{"formula": "tetragonal K2NbTlPo4", "sg": "I-42m", "xc": "r²SCAN+rVV10", "net magnetic moment μ [μB per atom]": 0.00}
{"formula": "Li5Te2Br", "sg": "R3m", "xc": "HSEsol", "calculated lowest direct bandgap [eV]": 3.59, "volumetric mass density [g/cm^3]": 3.32, "energy relative to competing phases [meV atom⁻¹]": 51}
{"formula": "monoclinic Pb3(IO3)2F4", "sg": "C2/m", "xc": "r²SCAN+rVV10", "ΔEf [eV per atom]": -1.38}
{"formula": "triclinic Na2Bi2Fe3F17", "sg": "P-1", "xc": "r²SCAN+rVV10", "volume [Å3/atom]": 13.8}
{"formula": "rhombohedral MgB2N2", "sg": "R-3m", "xc": "r2SCAN", "volumetric mass density [g/cm^3]": 3.40, "cohesive energy [eV per atom]": 5.43}
{"formula": "orthorhombic NaBiMn2O6", "sg": "Ima2", "xc": "PBE", "volume [Å3/atom]": 12.0}
{"formula": "trigonal germanium arsenide", "sg": "P3m1", "xc": "r²SCAN+D4", "volume [Å3/atom]": 23.6}
{"formula": "tetragonal cesium tetrachloroaluminate", "sg": "I4/mcm", "xc": "r²SCAN+rVV10", "net magnetic moment μ [μB per atom]": 0.00}
{"formula": "Mn2MoO4", "sg": "Fd-3m", "xc": "r2SCAN", "largest site-resolved magnetic moment [Bohr magnetons]": 4.11, "μ0M [T]": 1.12}
{"formula": "monoclinic YHfNbO6", "sg": "Pc", "xc": "r2SCAN", "ΔEf [eV per atom]": -3.52}
{"formula": "tetragonal BaPdF4", "sg": "I4/mcm", "xc": "r²SCAN+rVV10", "ΔEf [eV per atom]": -2.84}
{"formula": "triclinic Si2N2H3Cl13", "sg": "P1", "xc": "PBE+D3", "volume [Å3/atom]": 24.9}